Computed values

r2SCAN+rVV10 run on Ru2Se3S (space group R-3), (11-20) surface (remark: may be polar) finished: surface energy per unit area = 1.61 J m⁻²
r²SCAN run on MnAlGe (space group Imm2), (201) surface finished: surface energy per unit area = 0.97 J m⁻²
r²SCAN run on Ti6O9(BO3)N (11-21) surface (space group P-6, No. 174) finished: surface energy per unit area = 1.25 J m⁻²
r²SCAN run on BaTiSi2O7 (201) surface (space group P4bm, No. 100) (remark: perhaps lowered by a distortion) finished: surface energy per unit area = 1.21 J m⁻²
r²SCAN run on ThAu2Sn (210) surface (space group Fm-3m, No. 225) finished: surface energy per unit area = 0.98 J m⁻²
r2SCAN+rVV10 run on CH2ClF (010) surface (space group P2_1, No. 4) finished: surface energy per unit area = 0.22 J m⁻²
r²SCAN run on LaFe6Pt2TlSb24 (10-11) surface (space group R-3, No. 148), ISPIN = 1 (remark: may be polar) finished: surface energy per unit area = 0.85 J m⁻²
r2SCAN+D4 run on SiB2C4SOClF27 (02-1) surface (space group P1, No. 1) finished: surface energy per unit area = 0.06 J m⁻²